DFT results

* MnFePtCo (P4mm), (110) surface, 8.2 Å film: PBE spin polarisation near the Fermi level -37.80 %, largest spin moment on one atom 3.807 μB
* L10 NiFe (110) (P4/mmm, No. 123), 5.2 Å film: PBE (remark: doubtful) spin polarisation near the Fermi level -64.06 %
* PtNiCu2 (010) (Cm, No. 8), 7.9 Å film: PBEsol (remark: doubtful) spin polarisation near the Fermi level -52.60 %
* half-Heusler NiMnSb, Cu_Ni, 12.5% Cu: PW91 (remark: doubtful: the average over energy may be far from the value at the Fermi level itself, and can even change the other way) spin polarisation near the Fermi level 68.95 %
* antiperovskite Mn3AgN (Pm-3m): PBE spin polarisation near the Fermi level -10.91 %, largest spin moment on one atom 2.979 μB; vs expt.: ordered moment 3.1 μB (for Mn)
* 2H-BaCoO3 (P6_3/mmc, No. 194), Sr_Ba, 25% Sr: optB88-vdW spin polarisation near the Fermi level -70.80 %, net spin moment of the cell 4 μB, largest spin moment on one atom 0.782 μB
* mackinawite (FeS) (P4/nmm, No. 129), Sb_Fe, 1 in 16: rVV10 (remark: doubtful) spin polarisation near the Fermi level -4.73 %, net spin moment of the cell 2.699 μB, largest spin moment on one atom 1.789 μB
* CoCu (11-20) (P-6m2, No. 187), 8.6 Å film: PW91 (remark: doubtful) spin polarisation near the Fermi level -68.40 %
* Ni (001), 10.6 Å film: PBE spin polarisation near the Fermi level -80.54 %, largest spin moment on one atom 0.760 μB
* RhCo (11-20) (P-6m2, No. 187), 5.2 Å film: PBEsol spin polarisation near the Fermi level -34.73 %, largest spin moment on one atom 2.017 μB
* Ni3Fe, (111)-oriented film, about 10 Å thick, with Co for the outermost Ni: revPBE (remark: doubtful) spin polarisation near the Fermi level -68.08 %
* CoNi (11-20) (R-3m, No. 166), 3.7 Å film: r2SCAN+rVV10 (remark: doubtful) spin polarisation near the Fermi level -72.09 %